## 2H-aluminum nitride, P_Al, charge -2, Cs symmetry
PBEsol at r²SCAN's lattice results
mean distance from P to 2 N neighbours (for the defect's P): 1.845 Å